Simulation summary

Compound & Symmetry & Functional & Heat of formation [eV/atom] \\
\hline
Pb$_3$S$_2$Se & P-3m1 & r²SCAN & -0.70 \\
BeHgS$_2$ & P-6m2 & rVV10 & -0.39 \\